[r²SCAN] Ga2PdRh (C2/m, No. 12): real dielectric function ε_1(633 nm) = -0.33, ε″(633 nm) = 18
[r²SCAN] H6Ni2Yb (P6/mmm, No. 191): real dielectric function ε_1(633 nm) = 2.0, ε″(633 nm) = 4.1
[r²SCAN] Al4Cu15Sn (P4/mmm, No. 123): real dielectric function ε_1(633 nm) = -10, ε″(633 nm) = 7.6
[r²SCAN] Ni4PdTa (F-43m, No. 216): real dielectric function ε_1(633 nm) = -8.1, ε″(633 nm) = 27
[r²SCAN] Au3In2Pt (C2/m, No. 12): real dielectric function ε_1(633 nm) = -18, ε″(633 nm) = 14
[r²SCAN+rVV10] IIrLa (P-3m1, No. 164): real dielectric function ε_1(633 nm) = 8.5, ε″(633 nm) = 8.1
[r²SCAN+rVV10] Br4INSc4 (C2/m, No. 12): real dielectric function ε_1(633 nm) = 4.4, ε″(633 nm) = 7.9
[r²SCAN] Cr2VW3 (P4/mmm, No. 123): real dielectric function ε_1(633 nm) = 5.9, ε″(633 nm) = 28
[r²SCAN] Ag3BaGa2 (C2/m, No. 12): real dielectric function ε_1(633 nm) = -12, ε″(633 nm) = 13
[r²SCAN] C3ScW2Y (Cm, No. 8): real dielectric function ε_1(633 nm) = -0.46, ε″(633 nm) = 14
[r²SCAN] B2EuIr2 (Fddd, No. 70): real dielectric function ε_1(633 nm) = 6.4, ε″(633 nm) = 11
[r²SCAN] AuCu4 (Immm, No. 71): real dielectric function ε_1(633 nm) = -11, ε″(633 nm) = 9.5
[r²SCAN] NbPd2Au (Pm): real dielectric function ε_1(633 nm) = 7.9, ε″(633 nm) = 30
[r²SCAN] Ni2RhZn3 (Cmmm, No. 65): real dielectric function ε_1(633 nm) = -5.8, ε″(633 nm) = 19
[r²SCAN] C4NbSc2Ta (P2/m, No. 10): real dielectric function ε_1(633 nm) = 3.5, ε″(633 nm) = 16
[r²SCAN] CuSc3Te2Zr3 (P-62m, No. 189): real dielectric function ε_1(633 nm) = 0.16, ε″(633 nm) = 18
[r²SCAN] HoHg3 (P63/mmc): real dielectric function ε_1(633 nm) = -15, ε″(633 nm) = 14
[r²SCAN] Al5W (R-3c, No. 167): real dielectric function ε_1(633 nm) = 8.0, ε″(633 nm) = 30
[r²SCAN] AuCaGaIn (Cmc21, No. 36): real dielectric function ε_1(633 nm) = -2.6, ε″(633 nm) = 20
[r²SCAN] LaNi2Ga3 (Cmcm): real dielectric function ε_1(633 nm) = 3.3, ε″(633 nm) = 20
[r²SCAN] Au2CaScSi2 (P-6m2, No. 187): real dielectric function ε_1(633 nm) = 8.0, ε″(633 nm) = 12
[r²SCAN] Al2IrSr (R3m, No. 160): real dielectric function ε_1(633 nm) = -7.7, ε″(633 nm) = 11
[r²SCAN] GeScTa (P4/nmm, No. 129): real dielectric function ε_1(633 nm) = 4.1, ε″(633 nm) = 22
[r²SCAN] LaNiZn2 (Cmcm, No. 63): real dielectric function ε_1(633 nm) = 3.3, ε″(633 nm) = 23
[r²SCAN] V2Os3Si2 (R3m): real dielectric function ε_1(633 nm) = 28, ε″(633 nm) = 27
[r²SCAN] RhS6Ta3 (P6322, No. 182): real dielectric function ε_1(633 nm) = 4.6, ε″(633 nm) = 7.4
[r²SCAN] As4Ca2HfY (P2/m, No. 10): real dielectric function ε_1(633 nm) = 4.1, ε″(633 nm) = 9.7
[r²SCAN] Mg3Ni4Ge4 (Immm): real dielectric function ε_1(633 nm) = -0.14, ε″(633 nm) = 19
[r²SCAN] C5Ni3Y4 (C2/m, No. 12): real dielectric function ε_1(633 nm) = 0.15, ε″(633 nm) = 9.9
[r²SCAN+rVV10] BiCa2InSb (P21/m, No. 11): real dielectric function ε_1(633 nm) = 4.6, ε″(633 nm) = 8.9
[r²SCAN] Ag15InGa4 (P4/mmm): real dielectric function ε_1(633 nm) = -22, ε″(633 nm) = 5.8
[r²SCAN] B4GaTi3 (Pmmm, No. 47): real dielectric function ε_1(633 nm) = 2.2, ε″(633 nm) = 22